crystal	system	method	remark	result
amorphous Si3N4 with 4.3×10¹⁴ cm⁻² NH2 and 4.3×10¹⁴ cm⁻² NH	reaction N-H* + Hf(NO3)4 → N-Hf(NO3)3* + HNO3, 1.16 nm² of surface per supercell	HSE06-D3(BJ)//r²SCAN+rVV10	not checked against measurements; its edge-sharing tetrahedra may be unusually reactive; one patch of a glass that a learned potential made; the slab has a lower form	reaction energy (from the separated reactants to the adsorbed products) -0.88 eV; reaction energy (from the separated reactants to the separated products) -0.47 eV; desorption energy of the gaseous product 0.42 eV
reaction CCCHCHCC* → CHCHCC* + C2* on Si/Ti-terminated C54-TiSi2(131) (axes a < b < c)	-	RPBE//rev-vdW-DF2	not checked against measurements	reaction energy (each species adsorbed separately) 0.11 eV
reaction CH2C(CH)O* + O* → CHC(CH)O* + OH* on the Ru(10-15) surface	-	RPBE//rev-vdW-DF2	not checked against measurements	reaction energy (each species adsorbed separately) 0.52 eV
the reaction C2* → 2 C* on Ni/Si-terminated NiSi(111)	-	r²SCAN+rVV10//rev-vdW-DF2	not checked against measurements; the surface itself rearranges	reaction energy (each species adsorbed separately) 0.06 eV
reaction Mo(CH3C(O)CC(CH3)O)(acac)2* → Mo(acac)2* + CH3C(O)CC(CH3)O* on Mo(110)	acac: acetylacetonate	r²SCAN+rVV10//rev-vdW-DF2	this method puts whole depositions too far uphill	reaction energy (each species adsorbed separately) -1.39 eV
formation of CH3* and SiH* from SiHCH3* on (10-11)-oriented hexagonal MoSi2 with a terminating Si layer	-	optB88-vdW//rev-vdW-DF2	not checked against measurements	reaction energy (each species adsorbed separately) -0.22 eV
bare W(110)	reaction Mo(NtBu)2(NMe2)2 → Mo(NtBu)2(NMe2)* + NMe2* (Mo(NtBu)2(NMe2)2 = bis(tert-butylimido)bis(dimethylamido)molybdenum) at a full inhibitor layer of acetylacetone (enol) (bound by Hacac → C5H7O2* + ½ H2; 2.7 per nm²), less one molecule per cell,, 1.48 nm² cell	optB88-vdW//r²SCAN+rVV10	not checked against measurements; a product has no bond to the surface, and might desorb	reaction energy (from the separated reactants to the adsorbed products) -0.48 eV
loss of one H atom from adsorbed CH2 to the Rh(211) surface, leaving CH* and H*	-	optB88-vdW//rev-vdW-DF2	not checked against measurements	reaction energy (each species adsorbed separately) -0.40 eV
otherwise hydrogen-covered (0001) face of 4H-SiC with bilayer steps	reaction SiH2Cl* + H* → SiH2* + HCl(g) (elimination from an adsorbed fragment; the group's Cl leaves with the other site's H) at an atom of a step's edge and the lower terrace's nearest (C-SiH2Cl and Si-H), slab model with a 2.62 nm² lateral cell	r²SCAN+rVV10	not checked against measurements; the reference surface relaxed to a lower form	reaction energy (to the separated products) 1.60 eV; reaction energy (to the adsorbed products, before desorption) 1.45 eV; desorption energy of the gaseous product 0.16 eV
reaction IrCl(CO)3* + Al* → Ir(CO)3* + AlCl* on the Ir(111) surface	-	r²SCAN+rVV10//rev-vdW-DF2	this method puts whole depositions too far uphill	reaction energy (each species adsorbed separately) -1.14 eV
decomposition CH3N(CH)CHCHN(CH2)CH2* → CH3N(C)CHCHN(CH2)CH2* + H* over Ni-terminated δ-Ni2Si(100), indexed with b < a < c	-	r²SCAN+rVV10//rev-vdW-DF2	not checked against measurements	reaction energy (each species adsorbed separately) 0.39 eV
ligand dissociation Co(CH3N(CH3)CH2CHN(CH3)CH3)* → Co* + CH3N(CH3)CH2CHN(CH3)CH3* on the mixed Al/Co-terminated (110) face of CoAl	-	RPBE//rev-vdW-DF2	this method puts whole depositions too far uphill; may include the slab's own magnetism; the program warned about an electronic state	reaction energy (each species adsorbed separately) 0.48 eV
the reaction NH3* + O* → NH2* + OH* on Si-terminated PtSi(011) (axes b < a < c)	-	r²SCAN+rVV10//rev-vdW-DF2	not checked against measurements; the surface itself rearranges	reaction energy (each species adsorbed separately) -1.12 eV
clean Si(001)-2×1, calculated in a cell of four dimers	reaction SiH2Cl2(g) → SiH2Cl* + Cl* (dissociative adsorption; the two halves go to facing atoms of two dimer rows) at whichever two nearby dimer atoms give the lowest path (bare Si and bare Si), 1.18 nm² cell	RPBE//r²SCAN+rVV10	not checked against measurements; a state with two lone dangling bonds may have a lower, spin-polarized form; its electronic state is in doubt	reaction energy (from the separated reactants to the product) -1.08 eV
AlH–N(CH3)2 bond cleavage in adsorbed AlH(N(CH3)2), leaving AlH* and N(CH3)2*, on the Al/Sc-terminated (111) surface of Al3Sc	-	r²SCAN+rVV10//rev-vdW-DF2	this method puts whole depositions too far uphill	reaction energy (each species adsorbed separately) 0.30 eV
hydroxylated (-111) surface of monoclinic ZrO2, bearing 4.5 bridging OH groups per square nanometre	reaction OH* + CF3COOH → O2CCF3* + H2O (surface group's replacement), slab model with a 1.33 nm² lateral cell	r²SCAN+rVV10	not checked against measurements; the product isn't quite the equation's	reaction energy (from the separated reactants to the separated products) -0.95 eV; reaction energy (from the separated reactants to the adsorbed products, before desorption) -1.97 eV; desorption energy of the gaseous product 1.02 eV
cleavage of iodine from surface-bound Al(C2H5)3I, with Al(C2H5)3 and I both staying adsorbed, on Al3Ta(110) terminated by aluminum	-	r²SCAN+rVV10//rev-vdW-DF2	this method puts whole depositions too far uphill	reaction energy (each species adsorbed separately) -0.61 eV
a-SiO2 (4.1 OH/nm²)	reaction O-H* + AlMe2(OiPr) → O-AlMe(OiPr)* + CH4 (AlMe2(OiPr) = isopropoxodimethylaluminium) at a full inhibitor layer of acetic acid (bound by AcOH + OH* → C2H3O2* + H2O; 3.4 per nm²), 1.45 nm² of surface per supercell	ωB97M-V//r²SCAN+rVV10	not checked against measurements; one patch of a glass that a learned potential made; the separated products may be too high; the slab has a lower form	reaction energy (from the separated reactants to the separated products) -2.46 eV
surface reaction Ta(CH3)2(NH3)Cl2(a) → Ta(CH3)2(NH2)Cl2(a) + H(a) on the N termination of ε-TaN(10-11)	-	rev-vdW-DF2	this method puts whole depositions too far uphill	reaction energy (each species adsorbed separately) -1.12 eV
a-TiO2 (4.1 OH/nm²)	reaction O-H* + MoO2Br2 → O-MoOBr2(OH)*, 1.46 nm² of surface per supercell	ωB97M-V//r²SCAN+rVV10	not checked against measurements; one patch of a glass that a learned potential made	reaction energy (from the separated reactants to the adsorbed products) -1.15 eV
breakdown of Ti(NH2)I2 already adsorbed on N/Ti-terminated TiN(100) into TiI2* and NH2*	-	RPBE//rev-vdW-DF2	this method puts whole depositions too far uphill	reaction energy (each species adsorbed separately) 1.15 eV
a-Al2O3 (7.2 OH/nm²)	reaction Mo(CO)6 → Mo(CO)5* + CO at a full inhibitor layer of acetylacetone (enol) (bound by Hacac + OH* → C5H7O2* + H2O; 3.6 per nm²), 1.11 nm² of surface per supercell	optB88-vdW//r²SCAN+rVV10	not checked against measurements; a surface atom is drawn up, over an unknown barrier; one patch of a glass that a learned potential made; the slab has a lower form	reaction energy (from the separated reactants to the adsorbed products) 1.01 eV; reaction energy (from the separated reactants to the separated products) 1.03 eV
amorphous SiOCN with 11% H (modelled as Si40O40N18C10H14)	reaction Si-O + H2O → Si-OH + H-O of one molecule with one Si-O bond, at one 1.66 Å bond picked as typical, with the attacked Si bonded to 2 O, 1 N and 1 C, and the leaving O to 2 Si at an angle of 120° to the bond	rev-vdW-DF2 on r²SCAN+rVV10 geometries	the same calculation in r2SCAN+rVV10 missed its lab check on reaction energies; the glass is a bond-switching model; the attacked bond doesn't fully break	reaction energy (from the free gas and the empty glass, negative if favourable) 1.00 eV
reaction Co(tmeda)Cl* → Co(tmeda)* + Cl* on Co/Si-terminated CoSi(100)	tmeda: tetramethylethylenediamine	r²SCAN+rVV10//rev-vdW-DF2	this method puts whole depositions too far uphill; the slab's lower magnetic state isn't used	reaction energy (each species adsorbed separately) 0.57 eV